At the DD-r²SCANH with spin-orbit coupling level, ordered Ba0.5Sr0.5O [R-3m, #166] shows a calculated bandgap energy of 5.0 eV.